Simulation summary

crystal & symmetry & system & method & remark & result & measured \\
\hline
Sr$_{2}$Na$_{2}$NiO$_{2}$Se$_{2}$ & I4/mmm & - & AM05 & - & DOS near E$_{F}$ (about ±0.2 eV) 0.445 states/eV per atom; electron spin polarization in an energy window around E$_{F}$ -67.61 %; largest on-site spin moment 0.695 Bohr magnetons & - \\
LaRuSn$_{3}$ & I4mm & - & vdW-DF-cx & - & DOS near E$_{F}$ (about ±0.2 eV) 0.410 states/eV per atom & - \\
SiGe & R3 & under 7.5 GPa & LDA & - & DOS near E$_{F}$ (about ±0.2 eV) 0.163 states/eV per atom & - \\
Ca$_{3}$Zn$_{2}$Ga & P4/mmm & under biaxial strain of -0.5% in the (100) plane & r2SCAN & - & DOS near E$_{F}$ (about ±0.2 eV) 0.481 states/eV per atom; energy difference ΔE with respect to the unstrained lattice 0.320 meV per atom; average in-plane normal stress (+ tensile, − compressive) -0.334 GPa & - \\
SrZnSi & I4$_{1}$md & - & r2SCAN & - & DOS near E$_{F}$ (about ±0.2 eV) 0.419 states/eV per atom; intraband plasma frequency ω$_{p}$ (isotropic average) 2.446 eV; ab-plane unscreened plasma frequency 2.920 eV; c-axis unscreened plasma energy 0.946 eV; (ρλ)_avg over directions 32.38 10⁻¹⁶ Ω m²; ρλ perpendicular to the c-axis 22.84 10⁻¹⁶ Ω m² & - \\
PdCuGa$_{2}$ & P4/mmm & - & PBEsol & - & DOS near E$_{F}$ (about ±0.2 eV) 0.227 states/eV per atom; mean Fermi speed 10.51 10⁵ m/s; intraband plasma frequency ω$_{p}$ (isotropic average) 7.435 eV; ab-plane unscreened plasma frequency 7.329 eV; c-axis unscreened plasma energy 7.643 eV; (ρλ)_avg over directions 10.44 10⁻¹⁶ Ω m² & - \\
Mn3Ge & I4/mmm & -0.5% biaxial strain in the (100) plane & PBEsol & not the ground state & DOS near E$_{F}$ (about ±0.2 eV) 0.748 states/eV per atom; mean Fermi speed 2.646 10⁵ m/s; electron spin polarization in an energy window around E$_{F}$ -9.55 %; largest on-site spin moment 1.750 Bohr magnetons; energy difference ΔE with respect to the unstrained lattice 0.455 meV per atom; average in-plane normal stress (+ tensile, − compressive) -1.359 GPa & unstrained Mn3Ge (D0_22, I4/mmm): ordered moment 1.9 μB (for Mn, 298 K, composition Mn3.4Ge, site II) \\
LuZr3 & P4/mmm & - & PBEsol & - & DOS near E$_{F}$ (about ±0.2 eV) 1.552 states/eV per atom; mean Fermi speed 2.789 10⁵ m/s; intraband plasma frequency ω$_{p}$ (isotropic average) 4.372 eV; ab-plane unscreened plasma frequency 4.386 eV; c-axis unscreened plasma energy 4.344 eV; (ρλ)_avg over directions 8.684 10⁻¹⁶ Ω m² & - \\
TiSb$_{2}$ & P4/nmm & - & PBEsol & - & DOS near E$_{F}$ (about ±0.2 eV) 0.528 states/eV per atom; intraband plasma frequency ω$_{p}$ (isotropic average) 3.303 eV; ab-plane unscreened plasma frequency 3.868 eV; c-axis unscreened plasma energy 1.675 eV; (ρλ)_avg over directions 20.08 10⁻¹⁶ Ω m²; ρλ perpendicular to the c-axis 14.99 10⁻¹⁶ Ω m² & - \\
Ag$_{3}$Al$_{5}$ & Cmm2 & - & HSE06 & - & DOS near E$_{F}$ (about ±0.2 eV) 0.310 states/eV per atom & - \\
Ru2GeGa & P4/mmm & - & LDA & - & DOS near E$_{F}$ (about ±0.2 eV) 0.556 states/eV per atom; mean Fermi speed 4.796 10⁵ m/s & - \\
Sn3Si2C3 & Fmm2 & on the lattice of Ge3Si2C3 & vdW-DF2 & - & DOS near E$_{F}$ (about ±0.2 eV) 0.081 states/eV per atom & - \\
Y$_{2}$SbTe & R3m & - & HSE06 & - & DOS near E$_{F}$ (about ±0.2 eV) 0.534 states/eV per atom; mean Fermi speed 3.972 10⁵ m/s & - \\
BaRuPb$_{2}$O$_{6}$ & R$\bar{3}$ & constrained to the CaRuPb$_{2}$O$_{6}$ lattice & AM05+SOC & - & DOS near E$_{F}$ (about ±0.2 eV) 0.419 states/eV per atom; largest on-site spin moment 0.673 Bohr magnetons; largest single-atom μ$_{orb}$ (magnitude) 0.030 Bohr magnetons & - \\
MnPt$_{2}$ & Immm & - & TPSS & not the ground state & DOS near E$_{F}$ (about ±0.2 eV) 1.091 states/eV per atom; mean Fermi speed 3.491 10⁵ m/s; electron spin polarization in an energy window around E$_{F}$ 37.22 %; largest on-site spin moment 3.648 Bohr magnetons & - \\
SrHgSn & P6$_{3}$mc & [0001] axis strained uniaxially by -1% & r2SCAN & - & DOS near E$_{F}$ (about ±0.2 eV) 0.125 states/eV per atom; energy difference ΔE with respect to the unstrained lattice 0.167 meV per atom; σ$_{uniaxial}$ (tensile > 0) -0.193 GPa & - \\
InB3Sb2As2 & Amm2 & -1.5% biaxial strain in the (001) plane & TM & doubtful: it relaxed to a cell whose proportions differ from the given one's by over 8% & DOS near E$_{F}$ (about ±0.2 eV) 0.177 states/eV per atom; energy difference ΔE with respect to the unstrained lattice 3.625 meV per atom; average in-plane normal stress (+ tensile, − compressive) -2.208 GPa & - \\
frohbergite (FeTe$_{2}$) & - & under 1.5 GPa & PBEsol & - & DOS near E$_{F}$ (about ±0.2 eV) 0.122 states/eV per atom; Voigt–Reuss–Hill shear modulus 84.26 GPa; Hill Young's modulus E$_{H}$ 204.3 GPa; Poisson's ratio ν$_{H}$ in the Hill approximation 0.212; longitudinal wave velocity of the polycrystalline aggregate 5.190 km/s; polycrystalline transverse sound velocity 3.137 km/s & - \\
Ti6IrBi & Pm-3 & - & vdW-DF & - & DOS near E$_{F}$ (about ±0.2 eV) 1.131 states/eV per atom & - \\
In2AlGaTe4 & I-42m & - & LDA & - & DOS near E$_{F}$ (about ±0.2 eV) 0.175 states/eV per atom & - \\
SrHfPt & P4/nmm & - & LDA & - & DOS near E$_{F}$ (about ±0.2 eV) 0.858 states/eV per atom & - \\
3R-NbS$_{2}$ & - & - & GAM & - & DOS near E$_{F}$ (about ±0.2 eV) 0.969 states/eV per atom; mean Fermi speed 2.082 10⁵ m/s & - \\
InGeSb$_{2}$ & R$\bar{3}$m & - & optB88-vdW & - & DOS near E$_{F}$ (about ±0.2 eV) 0.572 states/eV per atom; mean Fermi speed 9.334 10⁵ m/s & - \\
Nb$_{4}$B$_{2}$SnAs & P$\bar{6}$m2 & - & WC & - & DOS near E$_{F}$ (about ±0.2 eV) 0.397 states/eV per atom & - \\
Mg$_{2}$ZrN$_{2}$ & P$\bar{3}$m1 & [0001] axis strained uniaxially by -3% & rSCAN & - & DOS near E$_{F}$ (about ±0.2 eV) 0.229 states/eV per atom; energy difference ΔE with respect to the unstrained lattice 8.956 meV per atom; σ$_{uniaxial}$ (tensile > 0) -7.106 GPa & - \\
Ag$_{2}$In & Immm & - & r2SCAN & - & DOS near E$_{F}$ (about ±0.2 eV) 0.271 states/eV per atom; intraband plasma frequency ω$_{p}$ (isotropic average) 8.328 eV; (ρλ)_avg over directions 10.05 10⁻¹⁶ Ω m² & - \\
BaMg$_{2}$AgAl & I4mm & - & r2SCAN+SOC & - & DOS near E$_{F}$ (about ±0.2 eV) 0.633 states/eV per atom & - \\
Au$_{5}$Ag & P4/mmm & constrained to the Au$_{5}$Cu lattice & SOGGA & - & DOS near E$_{F}$ (about ±0.2 eV) 0.260 states/eV per atom & - \\
TiAgB & Cmcm & - & BEEF-vdW & - & DOS near E$_{F}$ (about ±0.2 eV) 0.481 states/eV per atom & - \\
Sr2AgAuCu2Si4 & C222 & - & HSE06 & - & DOS near E$_{F}$ (about ±0.2 eV) 0.256 states/eV per atom & - \\
ZrPtS$_{3}$Te & P3m1 & under biaxial strain of -1% in the (0001) plane & LDA & - & DOS near E$_{F}$ (about ±0.2 eV) 0.249 states/eV per atom; energy difference ΔE with respect to the unstrained lattice 2.150 meV per atom; average in-plane normal stress (+ tensile, − compressive) -1.514 GPa & - \\
TiIrCoIn & F$\bar{4}$3m & - & optB88-vdW+SOC & - & DOS near E$_{F}$ (about ±0.2 eV) 0.440 states/eV per atom; largest on-site spin moment 0.990 Bohr magnetons; largest single-atom μ$_{orb}$ (magnitude) 0.016 Bohr magnetons & - \\